Calculated properties

Crystal	Space group	Theory	Reuss bulk modulus at 300 K by PBEsol [GPa]
Y2CO	R-3m	PBEsol, Reuss's bound at 300 K	133.9
SmZn2Ge2	I4/mmm	PBEsol, Reuss's bound at 300 K	79.6
YZn2Al6P8	P3m1	PBEsol, Reuss's bound at 300 K	85.8
Ni3Si7P10	No. 8	PBEsol, Reuss's bound at 300 K	110.1
NaDyPb2	P4/mmm	PBEsol, Reuss's bound at 300 K	43
D023 HfAl3	No. 139	PBEsol, Reuss's bound at 300 K	107
α-LiGaO2	-	PBEsol, Reuss's bound at 300 K	118
La3Tl4Ge	I4/mcm	PBEsol, Reuss's bound at 300 K	55